crystal, case, functional, remark, result
clean Si(001)-2×1, "reaction SiF4(g) → SiF3* + F* (dissociative adsorption; the two halves go to the two atoms of one dimer) at whichever two nearby dimer atoms give the lowest path (bare Si and bare Si), 2.36 nm² cell", RPBE//r²SCAN+rVV10, not checked against measurements, "adsorption energy before reaction (negative if bound) 0.09 eV; overall reaction energy, from the separated reactants to the product -1.30 eV"
amorphous SiO2 with 4.1 F per nm², "etch step (*O)SiF3 + ClF3(g) → *OClF2 + SiF4(g) (ClF3 breaking the last Si-O back bond; once the site has reacted with 1 HF), at the Si that starts bonded to F at 1.56, F at 1.57, F at 1.57 and O at 1.61 Å, whose 1.61 Å bond breaks, 1.45 nm² cell", RPBE//r²SCAN+rVV10, "not checked against measurements; one patch of a glass that a learned potential made; one site of one small amorphous model; the surface is metastable, as it has a lower form", reactant adsorption energy (negative if bound) 0.26 eV; reaction energy from separated reactants to separated products at the most favorable site found -0.56 eV